DFT results

Formula & Space group & System & Method & Optical transition energy (median) [eV] & Energy relative to the unstrained structure [meV atom⁻¹] & Axial stress under uniaxial loading (tensile positive) [GPa] \\
\hline
MgCdTe₂ & Amm2 & ε_[010] = +2%, uniaxial & SOGGA & 4.402 & 0.870 & 0.462 \\